r2SCAN+rVV10 predicts that Na2BaSrAs2 (space group No. 129) has a V/N of 28 Å³ per atom.

r²SCAN predicts that LuO(OH) (lutetium oxyhydroxide) (space group No. 11) has a net magnetization of 0.0 μB per atom.

r²SCAN gives NaOH (space group Cmc21) an ε_∞ (r2SCAN) of 2.31.

r²SCAN predicts that Na2RuZnH6 (space group No. 225) has a net magnetization of 0.0 μB per atom.